Simulation summary

RuN2 [Pnnm], (001) surface, 5.3 Å film | r2SCAN | surface energy 1.58 J/m2
Cs2NaVI6 [P-3m1] | r2SCAN | largest spin moment on one atom 2.128 μB
Ca2Y3S6 [C2/m, No. 12], neutral calcium vacancy defect, 33-atom host supercell | HSE06 | density of states within about 0.4 eV of the Fermi level 0.148 states/eV per atom
K3LaBr6 [R-3, No. 148] | PBEsol (remark: without LO-TO splitting) | highest zone-center phonon frequency 162 cm-1
Co6Cu [C2/m, No. 12], substitutional ruthenium on the cobalt site (next to 10 Co and 2 Cu), on 1 of 30 sublattice sites | HSE06 (remark: doubtful: it includes the strain energy of another functional's geometry) | substitution energy 0.11 eV
uranium dioxide [Fm-3m, No. 225], neutral interstitial copper atom, 24-atom host supercell | PBEsol (remark: doubtful) | density of states within about 0.4 eV of the Fermi level 1.444 states/eV per atom | spin polarisation near the Fermi level 87.36 %
americium oxychloride (101) [P4/nmm, No. 129], film thickness 10.2 Å | HSE06 | largest spin moment on one atom 5.343 μB
AuNbS3 [P21/m, No. 11], two-dimensional crystal, 1 monolayer | LDA | electron affinity 5.60 eV